* Ca4Au3Pb [P4/mmm]: PBEsol formation energy -0.7 eV/atom
* Sr2Cd2SbAsF2 [Pmma]: r2SCAN formation energy -2.0 eV/atom
* Zr6Re6AlSi5 [P-62m]: PBEsol formation energy -0.7 eV/atom
* Cs3ScNb2O8 [P-3m1]: r2SCAN formation energy -2.8 eV/atom
* W3Mn2Al [P-3m1]: r2SCAN formation energy 0.0 eV/atom
* LaPtBeO [P4/nmm]: PBEsol formation energy -1.8 eV/atom
* BeGeN2 [Pmc21]: r2SCAN formation energy -0.8 eV/atom
* Hf5ZnB8 [P-6m2]: r2SCAN formation energy -0.9 eV/atom
* Cd3Te2Se [Cc]: r2SCAN+rVV10 formation energy -0.6 eV/atom
* ordered Ta0.5Nb0.5N [P-6m2]: r2SCAN formation energy -1.3 eV/atom
* Y2InAs2 [P4/nmm]: r2SCAN formation energy -1.3 eV/atom
* V5B6 [Amm2]: r2SCAN formation energy -0.9 eV/atom
* W9Re [P-1]: r2SCAN formation energy 0.0 eV/atom
* Hf3B4C [R-3m]: r2SCAN+rVV10 formation energy -1.1 eV/atom
* LuAl [Pm-3m]: r2SCAN formation energy -0.4 eV/atom
* HfTaNi2Al2 [Cmc21]: r2SCAN formation energy -0.5 eV/atom
* Hf7SiO16 [P-4m2]: r2SCAN formation energy -3.6 eV/atom
* ordered CaMg0.5Cd0.5ZrTiO6 [P42]: r2SCAN formation energy -3.2 eV/atom
* ThAl [Cmcm]: r2SCAN formation energy -0.4 eV/atom
* Ta3NiB5 [P-62c]: r2SCAN formation energy -0.7 eV/atom
* Nb5S4 [I4/m]: r2SCAN formation energy -1.0 eV/atom
* MgBe2N2 [P-3m1]: vdW-DF-cx formation energy -1.2 eV/atom
* TlY2BiTa2O12 [P2/c]: r2SCAN formation energy -2.6 eV/atom
* Ta4NiP [I422]: r2SCAN formation energy -0.6 eV/atom
* TaIr6Ga [Fm-3m]: r2SCAN formation energy -0.4 eV/atom
* TiNbB2 [Amm2]: r2SCAN formation energy -0.9 eV/atom
* Hf2Si [I4/mcm]: r2SCAN formation energy -0.8 eV/atom [lab value: formation enthalpy -190 kJ/mol (298 K)]
* Ta3N [Fddd]: r2SCAN formation energy -0.7 eV/atom
* YB3 [Pmc21]: r2SCAN formation energy -0.6 eV/atom
* BeZn2P2 [P42/nmc]: r2SCAN formation energy -0.2 eV/atom
* MoAl3 [Immm]: r2SCAN formation energy -0.3 eV/atom
* Y2ScAlO6 [P42]: r2SCAN formation energy -3.7 eV/atom